{"formula": "Y3Mg3IrPd2", "sg": "P-62m", "case": "(11-20) surface, ending in Mg over 2 Y", "xc": "r²SCAN", "workfunction [eV]": 3.05}
{"formula": "hexagonal LaNi4B", "sg": "P6/mmm", "case": "(10-11) face, La-terminated, with Ni beneath", "xc": "r²SCAN", "workfunction [eV]": 2.71}
{"formula": "Zr2NiAs2", "sg": "P63/mmc", "case": "(10-10) surface, ending in As (out of Zr2As) over 2 Zr (out of Zr2As) and Ni2As2", "xc": "r²SCAN", "workfunction [eV]": 4.21}
{"formula": "tetragonal Cr3PdN", "sg": "P-4m2", "case": "(001) face, Cr-terminated, with N beneath", "xc": "r²SCAN", "workfunction [eV]": 4.20}
{"formula": "Sc3SiSe2", "sg": "C2/c", "case": "(131) surface, ending in Sc3SiSe2 over Sc3SiSe2", "xc": "r²SCAN", "workfunction [eV]": 3.49}
{"formula": "orthorhombic CsUZrTe5", "sg": "Pmma", "case": "(010) face, terminated by half a plane of Cs, with 2 Te beneath", "xc": "r²SCAN+rVV10", "workfunction [eV]": 3.37}
{"formula": "SmZnTl", "sg": "P63/mmc", "case": "(11-21) surface, ending in ZnTl over Sm", "xc": "r²SCAN", "workfunction [eV]": 3.94}
{"formula": "hexagonal Mg9Si5", "sg": "P63/m", "case": "(0001) face, Mg3Si-terminated, with Si beneath", "xc": "r²SCAN", "workfunction [eV]": 3.13}
{"formula": "B2 W0.5Mo0.5", "sg": "Pm-3m", "case": "(100) face, W-terminated, with Mo beneath", "xc": "r²SCAN", "workfunction [eV]": 4.06}
{"formula": "rhombohedral V2AlC", "sg": "R3m", "case": "(0001) face, Al-terminated, with V beneath", "xc": "r²SCAN", "workfunction [eV]": 4.19}
{"formula": "monoclinic Ca4Fe9O17", "sg": "C2", "case": "(110) face, O-terminated, with Ca, FeO, Ca, O and O beneath", "xc": "r²SCAN", "workfunction [eV]": 2.93}
{"formula": "tetragonal Cu2HgO4", "sg": "I41/amd", "case": "(105) face, terminated by Cu (out of 3 Cu), with 2 O (out of HgO3) and Cu beneath", "xc": "r²SCAN", "workfunction [eV]": 6.66}